First-principles data

Within r²SCAN, Cr<sub>2</sub>GeZn in I4/mmm is found to have a formation enthalpy of 0.0 eV atom⁻¹.
Ba<sub>2</sub>GaO<sub>3</sub> in Pc was studied in r²SCAN, where its average volume per atom equals 20 Å³ per atom.
Within r²SCAN, BRu<sub>2</sub>V in P2<sub>1</sub>/m is found to have a crystal density of 9.71 g/cm3, an energy relative to the most stable decomposition products of 50 meV/atom and a cohesive energy E<sub>c</sub> of 6.27 eV atom⁻¹.
Li<sub>2</sub>NbO<sub>6</sub>Ru in R3 was studied in r²SCAN, where its crystal density equals 4.96 g/cm3, its energy relative to the most stable decomposition products equals 29 meV/atom and its cohesive energy E<sub>c</sub> equals 5.40 eV atom⁻¹.
Within r²SCAN+rVV10, Cu2Sn3SiN4 in R-3m is found to have a crystal density of 6.71 g/cm3, an energy relative to the most stable decomposition products of 364 meV/atom, a cohesive energy E<sub>c</sub> of 4.23 eV atom⁻¹ and a N(E<sub>F</sub>) of 0.28 per eV per atom.
Within r²SCAN, MgTi7O12 in C2/c is found to have a total magnetic moment per atom of 0.3 μB/atom.
Within r²SCAN, the (110) surface of LiLu(NO3)3Cl in P1 (remark: may be polar) is found to have a specific surface energy of 0.2 J/m2.
Within r²SCAN+rVV10, WRh3As5 in C2/m is found to have a total magnetic moment per atom of 0.0 μB/atom.
As<sub>3</sub>AuSiTh<sub>5</sub> in Imm2 was studied in r²SCAN+rVV10, where its average volume per atom equals 27 Å³ per atom.
Ti3CrN in Pm-3m (u: 5.8, double counting: fixed, bands: r2scan, kelvin: 600) was studied in r²SCAN+DMFT at 600 K with U = 5.8 eV and a fixed double counting, paramagnetic, where its calculated paramagnetic-phase band gap from dynamical mean-field theory equals 0.0 eV, its maximum persistent local magnetic moment along one axis in the paramagnetic state (DMFT) equals 2.38 Bohr magnetons and its max. local √⟨m_z²⟩ (DMFT) equals 3.11 Bohr magnetons.
O<sub>4</sub>Se<sub>2</sub>SrV<sub>2</sub> in P1 was studied in r²SCAN, where its crystal density equals 4.44 g/cm3, its energy relative to the most stable decomposition products equals 137 meV/atom, its cohesive energy E<sub>c</sub> equals 5.23 eV atom⁻¹ and its N(E<sub>F</sub>) equals 0.28 per eV per atom.
Within r²SCAN+DMFT at 600 K with a fixed double counting, paramagnetic, Al<sub>2</sub>Be<sub>7</sub>CuMn<sub>2</sub> in R-3m (double counting: fixed, bands: r2scan, kelvin: 600) is found to have a calculated paramagnetic-phase band gap from dynamical mean-field theory of 0.0 eV, a maximum persistent local magnetic moment along one axis in the paramagnetic state (DMFT) of 0.95 Bohr magnetons and a max. local √⟨m_z²⟩ (DMFT) of 2.18 Bohr magnetons.
Within r²SCAN+rVV10, InSn2Sb in R3m is found to have a total magnetic moment per atom of 0.0 μB/atom.
Y2Si in I4/mcm was studied in r²SCAN, where its total magnetic moment per atom equals 0.7 μB/atom.
The (1 0 0) face of Fe<sub>5</sub>LaP<sub>3</sub> in Pnma was studied in r²SCAN, where its specific surface energy equals 1.4 J/m2.
Within r²SCAN+rVV10, Bi<sub>2</sub>Sn<sub>3</sub>Te<sub>3</sub> in Pm-3m is found to have a K<sub>0</sub> of 51 GPa.